First-principles data

dititanium nitride (Ti₂N) [P3̄m1]; BEEF-vdW; electronic density of states near the Fermi level (within about 0.2 eV) 1.070 states/eV per atom; mean Fermi velocity ⟨vF⟩ 2.056 10⁵ m/s; polarization-averaged intraband plasma energy 3.825 eV; intraband plasma frequency ωp (E ∥ ab) 3.662 eV; Drude plasma frequency for light polarized along c 4.133 eV; (ρλ)_avg over directions 8.206 10⁻¹⁶ Ω m²
AlIr2Sn2 [P-3m1]; vdW-DF2 (remark: doubtful: it relaxed to a cell whose proportions differ from the given one's by over 8%); electronic density of states near the Fermi level (within about 0.2 eV) 0.353 states/eV per atom